Computed values

* a free-standing (-111) film of 6 cation layers cut from monoclinic (P21/c) ZrO2, with 2 H2O taken up on each face, doped with 1 Ti for Zr per 44 Å² cell, dopants in the second cation layer: r2SCAN on r2SCAN+rVV10 geometries (remark: not checked against measurements) energy of solution of rutile TiO2 with formation of monoclinic ZrO2 0.376 eV per Ti